Calculated properties

1. scandium sesquitelluride [C2/m]: r²SCAN + SOC (remark: The undoped crystal's own electrons and holes change the coefficient by 10 μV/K or more up to 10¹⁹ per cm³ at 300 K, up to 10²⁰ at 600 K and up to 10²⁰ at 900 K, and the second set's often at heavier doping and lower temperature too. Those values, of which some even have their sign reversed, hang on the overlap, and on giving electrons and holes the same relaxation time. r2SCAN can close a real gap. HSE06 gives these bands a gap of 0.22 eV) intrinsic S(300 K) along the σ_max axis -21 μV/K, intrinsic S(600 K) along the σ_max axis -22 μV/K, intrinsic S(900 K) along the σ_max axis -19 μV/K, Seebeck coefficient S of the undoped material at 300 K along the axis of second-highest conductivity -26 μV/K, Seebeck coefficient S of the undoped material at 600 K along the axis of second-highest conductivity -13 μV/K, Seebeck coefficient S of the undoped material at 900 K along the axis of second-highest conductivity -5 μV/K
2. lead gold iodide (Pb2AuI7) [P-1]: r²SCAN + SOC (remark: The undoped crystal's own electrons and holes change the coefficient by 10 μV/K or more up to 10¹⁸ per cm³ at 600 K and up to 10¹⁹ at 900 K, and the second set's often at heavier doping and lower temperature too. Those values, of which some even have their sign reversed, hang on the gap, and on giving electrons and holes the same relaxation time. r2SCAN usually makes a gap too narrow. HSE06 gives these bands a gap of 1.29 eV) intrinsic S(600 K) along the σ_max axis -675 μV/K, intrinsic S(900 K) along the σ_max axis -482 μV/K, Seebeck coefficient S of the undoped material at 600 K along the axis of second-highest conductivity 466 μV/K, Seebeck coefficient S of the undoped material at 900 K along the axis of second-highest conductivity 368 μV/K, zero-doping Seebeck coefficient at 600 K in the third most conductive principal direction 705 μV/K, zero-doping Seebeck coefficient at 900 K in the third most conductive principal direction 548 μV/K
3. HoBi [Fm-3m]: HSE06 Seebeck coefficient α at 300 K without doping -5 μV/K, Seebeck coefficient α at 600 K without doping -10 μV/K, Seebeck coefficient α at 900 K without doping -14 μV/K
4. cesium platinum selenide (CsPt2Se3) [R-3m]: r²SCAN + SOC (remark: The undoped crystal's own electrons and holes change the coefficient by 10 μV/K or more up to 10¹⁹ per cm³ at 900 K, and the second set's often at heavier doping and lower temperature too. Those values, of which some even have their sign reversed, hang on the gap, and on giving electrons and holes the same relaxation time. r2SCAN usually makes a gap too narrow. HSE06 gives these bands a gap of 1.59 eV) a-axis Seebeck coefficient α_a (undoped, T = 600 K) -663 μV/K, a-axis Seebeck coefficient α_a (undoped, T = 900 K) -484 μV/K, intrinsic S_cc(600 K) -642 μV/K, intrinsic S_cc(900 K) -499 μV/K
5. thulium silver telluride (TmAgTe2) [P-421m]: r²SCAN + SOC (remark: The undoped crystal's own electrons and holes change the coefficient by 10 μV/K or more up to 10¹⁸ per cm³ at 900 K, and the second set's often at heavier doping and lower temperature too. Those values hang on the gap, and on giving electrons and holes the same relaxation time. r2SCAN usually makes a gap too narrow. In the DFT code and without spin-orbit coupling, HSE06 gives these bands a gap of 1.40 eV) a-axis Seebeck coefficient α_a (undoped, T = 600 K) 454 μV/K, a-axis Seebeck coefficient α_a (undoped, T = 900 K) 296 μV/K, intrinsic S_cc(600 K) -245 μV/K, intrinsic S_cc(900 K) -204 μV/K
6. GeSiSe3 [C2/m]: r²SCAN + SOC (remark: The undoped crystal's own electrons and holes change the coefficient by 10 μV/K or more up to 10¹⁸ per cm³ at 900 K, and the second set's often at heavier doping and lower temperature too. Those values hang on the gap, and on giving electrons and holes the same relaxation time. r2SCAN usually makes a gap too narrow. HSE06 gives these bands a gap of 1.55 eV) Seebeck coefficient α at 600 K without doping -401 μV/K, Seebeck coefficient α at 900 K without doping -286 μV/K
7. CuGeSiP3 [Cm]: HSE06 + SOC intrinsic S(300 K) along the σ_max axis -79 μV/K, intrinsic S(600 K) along the σ_max axis -40 μV/K, intrinsic S(900 K) along the σ_max axis -31 μV/K, Seebeck coefficient S of the undoped material at 300 K along the axis of second-highest conductivity -585 μV/K, Seebeck coefficient S of the undoped material at 600 K along the axis of second-highest conductivity -187 μV/K, Seebeck coefficient S of the undoped material at 900 K along the axis of second-highest conductivity -34 μV/K
8. MgHfPd2Bi2 [I-42d]: r²SCAN + SOC (remark: The undoped crystal's own electrons and holes change the coefficient by 10 μV/K or more up to 10¹⁹ per cm³ at 300 K, up to 10²⁰ at 600 K and up to 10²⁰ at 900 K, and the second set's often at heavier doping and lower temperature too. Those values hang on the overlap, and on giving electrons and holes the same relaxation time. HSE06 gives these bands no gap) Seebeck coefficient α at 300 K without doping 36 μV/K, Seebeck coefficient α at 600 K without doping 30 μV/K, Seebeck coefficient α at 900 K without doping 21 μV/K